Calculated properties

| Formula | Case | Theory | Remark | Result |
|---|---|---|---|---|
| clean (-111) face of HfO₂ in the monoclinic phase | surface O atom (bonded to 2 Hf, and to C of the adsorbate; 0.1 Å above the adsorbate-free surface's top heavy atom) beside intact adsorbed W(CO)6, θ = 0.76 nm⁻² | r2SCAN ΔSCF on r2SCAN+rVV10 geometries | its lab check passed, but had no case like this | BE(O 1s) relative to E_vac of the surface prior to adsorption (single-line experimental calibration) 536.74 eV; O 1s core-level shift with respect to the substrate line 1.26 eV; O 1s BE shift from the substrate line (initial-state part only) 0.76 eV; ΔBE_final(O 1s) vs. substrate peak 0.50 eV |
| clean α-Al₂O₃(0001) | surface O atom (bonded to H and 3 Al; 0.1 Å below the adsorbate-free surface's top heavy atom) beside the adsorbed product of the step NH3 → NH2* + H* (NH3 dissociates at a bond to H), θ = 0.73 nm⁻² | r2SCAN ΔSCF on r2SCAN+rVV10 geometries | the product may have lower forms | BE(O 1s) relative to E_vac of the surface prior to adsorption (single-line experimental calibration) 537.76 eV; O 1s core-level shift with respect to the substrate line 2.42 eV; O 1s BE shift from the substrate line (initial-state part only) 1.63 eV; ΔBE_final(O 1s) vs. substrate peak 0.79 eV |
| low-cristobalite SiO₂ (101) facet terminated by single silanols at 4.9/nm² | O atom (in C2CoNO3; bonded to C; one of 2 alike) of the adsorbed product of the step Co(CO)3(NO) → Co(CO)2(NO)* + CO, θ = 0.61 nm⁻² | HSE06 ΔSCF on r2SCAN+rVV10 geometries | its lab check passed, but had no case like this; the product may have lower forms | BE(O 1s) relative to E_vac of the surface prior to adsorption (single-line experimental calibration) 539.25 eV; O 1s core-level shift with respect to the substrate line 1.30 eV |
| bare wurtzite ZnO(10-10) | O atom (in C9H21O3Ti; bonded to C and Ti) of the adsorbed product of the step Ti(OiPr)4 → Ti(OiPr)3* + OiPr*, coverage 0.75 per nm² | r2SCAN ΔSCF on r2SCAN+rVV10 geometries | its lab check passed, but had no case like this; the product may have lower forms | BE(O 1s) relative to E_vac of the surface prior to adsorption (single-line experimental calibration) 537.11 eV; O 1s core-level shift with respect to the substrate line 1.64 eV; O 1s BE shift from the substrate line (initial-state part only) 1.17 eV; ΔBE_final(O 1s) vs. substrate peak 0.47 eV |
| hydroxylated hexagonal La2O3(0001), with 10.0 OH per nm² | surface O atom (bonded to 5 La; 3.3 Å below the adsorbate-free surface's top heavy atom) beside reacted F2 (split into 2 × F (on La)), coverage 0.83 per nm² | PBEsol ΔSCF on r2SCAN+rVV10 geometries | its lab check passed, but had no case like this; one of several forms of this termination; the surface is metastable, as it has a lower form; other products may be lower; a little less sure, as it converged slowly | BE(O 1s) relative to E_vac of the surface prior to adsorption (single-line experimental calibration) 532.09 eV |
| amorphous Al₂O₃ sandwiched between TiN(001) electrodes | O atom (bonded to 3 Al at 1.77 to 1.87 Å; 3.3 Å from the defect's centre; 5.4 Å into the amorphous Al2O3 from the electrode's outer plane) at an O vacancy (2.2 Å into the amorphous Al2O3 from the electrode's outer plane) in a stack | LAK ΔSCF on r2SCAN geometries | atoms' shifts narrowly missed their lab check; one small model of the interface; the stack has a lower, rebuilt form; the oxide's binding energies are probably too high | O 1s CEBE (zero at E_F, scale calibrated to one measured line) 532.66 eV |
| TiN(001)/m-HfO₂(010)/TiN(001) stack with 7.5 extra O atoms per nm² | O atom (bonded to 1 H at 1.01 Å, 1 Ti at 2.05 Å and 2 Hf at 2.33 to 2.34 Å; bonded to the added H; 2.2 Å into the monoclinic HfO2(010) from the electrode's outer plane) at H on O's site (2.0 Å into the monoclinic HfO2(010) from the electrode's outer plane) in a stack | PBEsol ΔSCF on r2SCAN geometries | atoms' shifts narrowly missed their lab check; one small model of the interface; includes a wider rearrangement of the stack; atoms move off their sites; the oxide's binding energies are probably too high | O 1s CEBE (zero at E_F, scale calibrated to one measured line) 531.07 eV |
| clean (010) surface of β-Ga₂O₃ | surface O atom (bonded to 3 Ga; 0.1 Å above the adsorbate-free surface's top heavy atom) beside reacted TaCl5 (split into Cl4Ta (on Ga and O) and Cl (on Ga)), θ = 0.73 nm⁻² | PBEsol ΔSCF on r2SCAN+rVV10 geometries | its lab check passed, but had no case like this; the surface is metastable, as it has a lower form; other products may be lower | BE(O 1s) relative to E_vac of the surface prior to adsorption (single-line experimental calibration) 536.47 eV; O 1s core-level shift with respect to the substrate line 0.05 eV |
| Mo(110) (clean surface) | O atom (bonded to C, and to 3 Mo of the surface) of intact adsorbed 2,2,6,6-tetramethyl-3,5-heptanedione (enol), θ = 0.65 nm⁻² | RPBE ΔSCF on r2SCAN+rVV10 geometries | its lab check passed, but had no case like this | BE(O 1s) relative to the Fermi edge with single-line experimental calibration 531.54 eV |
| hydroxylated monoclinic ZrO2(-111), with 4.5 bridging OH per nm² | surface O atom (bonded to H and Zr, and to Zr of the adsorbate; 0.3 Å above the adsorbate-free surface's top heavy atom) beside intact adsorbed Zr(NEtMe)4, coverage 0.75 per nm² | PBEsol ΔSCF on r2SCAN+rVV10 geometries | its lab check passed, but had no case like this; a bond of the surface opens | BE(O 1s) relative to E_vac of the surface prior to adsorption (single-line experimental calibration) 536.32 eV; O 1s core-level shift with respect to the substrate line 1.49 eV |
| OH-terminated anatase TiO₂(001) (4.7 terminal OH nm⁻²) | O atom (in F2HOTi; bonded to H and Ti, and to Ti of the surface; donating an H bond to O) of the adsorbed product of the step O-TiF3* + H2O → O-TiF2(OH)* + HF (earlier: TiF4 binds at O-H and loses F as HF), θ = 0.78 nm⁻² | PBEsol ΔSCF on r2SCAN+rVV10 geometries | its lab check passed, but had no case like this; the real surface's full reconstruction is left out; the product may have lower forms | BE(O 1s) relative to E_vac of the surface prior to adsorption (single-line experimental calibration) 536.70 eV; O 1s core-level shift with respect to the substrate line 1.02 eV |
| Pt(111) (clean surface) | O atom (in O2; bonded to O, and to 2 Pt of the surface) of reacted O3 (split into O2 (on Pt) and O (on Pt)), θ = 0.94 nm⁻² | PBEsol ΔSCF on r2SCAN+rVV10 geometries | other products may be lower | BE(O 1s) relative to the Fermi edge with single-line experimental calibration 531.66 eV |
| β-Si3N4(0001) with 6.0 OH and 6.0 NH per nm² | surface O atom (bonded to Si; accepting 3 H bonds from N; level with the adsorbate-free surface's top heavy atom) beside reacted Ta(NMe2)5 (turned into C10H31N5Ta (with H from the slab, with no bond to the surface)), coverage 0.67 per nm² | r2SCAN ΔSCF on r2SCAN+rVV10 geometries | its lab check passed, but had no case like this; the surface is metastable, as it has a lower form; other products may be lower | BE(O 1s) relative to E_vac of the surface prior to adsorption (single-line experimental calibration) 534.99 eV |
| pristine AlN(10-10) | O atom (bonded to H and C; donating an H bond to N) of intact adsorbed hexafluoroacetylacetone (enol), θ = 1.08 nm⁻² | r2SCAN ΔSCF on r2SCAN+rVV10 geometries | its lab check passed, but had no case like this; at best metastable, as a reacted form is lower | BE(O 1s) relative to E_vac of the surface prior to adsorption (single-line experimental calibration) 537.17 eV |
| monoclinic HfO₂(010) sandwiched between Mo(110) electrodes with 5.6 additional O atoms/nm² | O atom (bonded to 3 Hf at 2.06 to 2.17 Å and 1 Mg at 2.28 Å; bonded to the added Mg; 4.4 Å into the monoclinic HfO2(010) from the electrode's outer plane) at Mg on Hf's site (3.2 Å into the monoclinic HfO2(010) from the electrode's outer plane) in a stack | LAK ΔSCF on r2SCAN geometries | atoms' shifts narrowly missed their lab check; one small model of the interface; the oxide's binding energies are probably too high | O 1s CEBE (zero at E_F, scale calibrated to one measured line) 530.64 eV |
| Rh(111) (clean surface) | O atom (bonded to C and Ti) of intact adsorbed Ti(OMe)4, θ = 1.01 nm⁻² | RPBE ΔSCF on r2SCAN+rVV10 geometries | its lab check passed, but had no case like this | BE(O 1s) relative to the Fermi edge with single-line experimental calibration 530.74 eV |
| amorphous HfO₂ sandwiched between Ti₃AlC(001) electrodes | O atom (bonded to 1 Ti at 2.00 Å and 2 Hf at 2.00 to 2.04 Å; 4.1 Å from the defect's centre; 2.0 Å into the amorphous HfO2 from the electrode's outer plane) at a C vacancy (2.0 Å into the electrode from the electrode's outer plane) in a stack | r2SCAN ΔSCF | atoms' shifts narrowly missed their lab check; one small model of the interface; the stack's own moments are left out; the oxide's binding energies are probably too high | O 1s CEBE (zero at E_F, scale calibrated to one measured line) 530.83 eV |
| clean In₂O₃(111) (bixbyite, space group Ia-3) | surface O atom (bonded to 3 In, and to Hf of the adsorbate; 0.2 Å above the adsorbate-free surface's top heavy atom) beside intact adsorbed HfCl4, θ = 0.56 nm⁻² | HSE06 ΔSCF on r2SCAN+rVV10 geometries | its lab check passed, but had no case like this; partly dissociated, with a bond stretched by over 18%; at best metastable, as a reacted form is lower | BE(O 1s) relative to E_vac of the surface prior to adsorption (single-line experimental calibration) 535.59 eV; O 1s core-level shift with respect to the substrate line 0.68 eV |
| pristine In₀.₅Ga₀.₅As(110) | O atom (bonded to O, and to Ga of the surface) of intact adsorbed O3, θ = 0.69 nm⁻² | HSE06 ΔSCF on r2SCAN+rVV10 geometries | its lab check passed, but had no case like this; the alloy is an ordered stand-in; at best metastable, as a reacted form is lower; less sure, as electrons probably drifted into a level that the hole pulls down | BE(O 1s) relative to E_vac of the surface prior to adsorption (single-line experimental calibration) 535.70 eV |
| Si(111), with one CH3 on each top Si atom | O atom (in HO2Ru; bonded to Ru) of reacted RuO4 (split into HORu (with H from the slab, on C) and 3 × O (on Si)), coverage 0.87 per nm² | HSE06 ΔSCF on r2SCAN+rVV10 geometries | its lab check passed, but had no case like this; other products may be lower; less sure, as electrons probably drifted into a level that the hole pulls down | BE(O 1s) relative to E_vac of the surface prior to adsorption (single-line experimental calibration) 533.59 eV |
| Cu(111) (clean surface) | O atom (in C4O4W; bonded to C; one of 4 alike) of the adsorbed product of the step W(CO)5* → W(CO)4* + CO* (earlier: W(CO)6 dissociates at its bond to CO), θ = 1.14 nm⁻² | RPBE ΔSCF on r2SCAN+rVV10 geometries | its lab check passed, but had no case like this; the product may have lower forms | BE(O 1s) relative to the Fermi edge with single-line experimental calibration 531.55 eV |
| amorphous InGaZnO4 with 6.9 OH per nm² | O atom (in C4H13HfN2O; bonded to H and Hf; accepting an H bond from O) of the adsorbed product of the step O-Hf(NMe2)3* + H2O → O-Hf(NMe2)2(OH)* + HNMe2 (earlier: Hf(NMe2)4 binds at O-H and loses NMe2 as HNMe2), coverage 0.86 per nm² | PBEsol ΔSCF on r2SCAN+rVV10 geometries | its lab check passed, but had no case like this; one small patch, and a learned potential made the glass; the surface is metastable, as it has a lower form; the product may have lower forms | BE(O 1s) relative to E_vac of the surface prior to adsorption (single-line experimental calibration) 536.09 eV; O 1s core-level shift with respect to the substrate line 1.45 eV |
| Ge(100)(2×1) with 0.5 ML OH and 0.5 ML H paired on each dimer, with OH confined to one side of the row | O atom (in HO4Ru; bonded to Ru) of reacted RuO4 (turned into HO4Ru (with H from the slab, on Ge)), θ = 0.78 nm⁻² | PBEsol ΔSCF on r2SCAN+rVV10 geometries | its lab check passed, but had no case like this; other products may be lower; less sure, as electrons probably drifted into a level that the hole pulls down | BE(O 1s) relative to E_vac of the surface prior to adsorption (single-line experimental calibration) 535.41 eV |
| amorphous Ta2O5 with 4.7 OH per nm² | surface O atom (bonded to Ta, and to Ta of the adsorbate; 0.1 Å below the adsorbate-free surface's top heavy atom; one of 2 alike) beside the adsorbed product of the step O-H* + O-TaCl4* → (O)2TaCl3* + HCl (earlier: TaCl5 binds at O-H and loses Cl as HCl), coverage 0.79 per nm² | HSE06 ΔSCF on r2SCAN+rVV10 geometries | its lab check passed, but had no case like this; one small patch, and a learned potential made the glass; the surface is metastable, as it has a lower form; the product may have lower forms | BE(O 1s) relative to E_vac of the surface prior to adsorption (single-line experimental calibration) 534.67 eV; O 1s core-level shift with respect to the substrate line -0.64 eV |
| Ru(0001) surface with a monolayer of hydrogen adsorbed at fcc hollow sites | O atom (bonded to C and Si; one of 3 alike) of intact adsorbed (3-aminopropyl)triethoxysilane, θ = 0.63 nm⁻² | r2SCAN ΔSCF on r2SCAN+rVV10 geometries | its lab check passed, but had no case like this; at best metastable, as a reacted form is lower; the hole is probably overscreened in this small cell | BE(O 1s) relative to the Fermi edge with single-line experimental calibration 532.65 eV |
| clean Y₂O₃(111) (bixbyite, space group Ia-3) | surface O atom (bonded to 3 Y, and to Si of the adsorbate; 0.2 Å above the adsorbate-free surface's top heavy atom) beside reacted SiMe3Cl (split into C3H9Si (on O and Y) and Cl (on Y)), θ = 0.52 nm⁻² | PBEsol ΔSCF on r2SCAN+rVV10 geometries | its lab check passed, but had no case like this; other products may be lower | BE(O 1s) relative to E_vac of the surface prior to adsorption (single-line experimental calibration) 535.76 eV; O 1s core-level shift with respect to the substrate line 1.71 eV |
| monoclinic HfO₂(010) sandwiched between W(110) electrodes with 5.6 additional O atoms/nm² | O atom (bonded to 3 Hf at 2.02 to 2.12 Å; 2.2 Å from the defect's centre; 3.8 Å into the monoclinic HfO2(010) from the electrode's outer plane) at an O vacancy (1.9 Å into the monoclinic HfO2(010) from the electrode's outer plane) in a stack | r2SCAN ΔSCF | atoms' shifts narrowly missed their lab check; one small model of the interface; the oxide's binding energies are probably too high | O 1s CEBE (zero at E_F, scale calibrated to one measured line) 530.69 eV |
| Ir(111)-(2×2) with 0.25 ML of O in fcc sites | O atom (in C4CrO4; bonded to C, and to Ir of the surface) of reacted Cr(CO)6 (split into C4CrO4 (on Ir), CO2 (with O from the slab, with no bond to the surface) and CO (on Ir)), θ = 0.98 nm⁻² | RPBE ΔSCF on r2SCAN+rVV10 geometries | its lab check passed, but had no case like this; other products may be lower | BE(O 1s) relative to the Fermi edge with single-line experimental calibration 531.39 eV |